First-principles data

At the DFT (r2SCAN) level, orthorhombic Mg-Ir-Zn compound Mg$_2$Ir$_3$Zn$_3$ [Amm2, #38] shows a ρλ along the worst axis of 26.9 ×10⁻¹⁶ Ω m². At the DFT (r2SCAN) level, YScZr2As4 [P2/m] shows a ρλ along the worst axis of 17.6 ×10⁻¹⁶ Ω m². According to DFT (r2SCAN), tetragonal Ti-Nb-Mn compound TiNbMn [I4mm, #107] has a ρλ along the worst axis of 12.2 ×10⁻¹⁶ Ω m². According to DFT (r2SCAN), CaPt6CuB2 [#191] has a ρλ along the worst axis of 15.6 ×10⁻¹⁶ Ω m². At the DFT (r2SCAN) level, orthorhombic Mg-Hf-Zn compound Mg$_2$Hf$_3$Zn$_2$ [Cmmm, #65] shows a ρλ along the worst axis of 34.0 ×10⁻¹⁶ Ω m². According to DFT (r2SCAN), Cu3Si [Pmm2] has a ρλ along the worst axis of 9.85 ×10⁻¹⁶ Ω m². At the DFT (r2SCAN) level, ScMn5Al7 [Imm2] shows a ρλ along the worst axis of 48.3 ×10⁻¹⁶ Ω m². According to DFT (r2SCAN), LaMgPd2Ge2 [P-3m1] has a ρλ along the worst axis of 17.8 ×10⁻¹⁶ Ω m².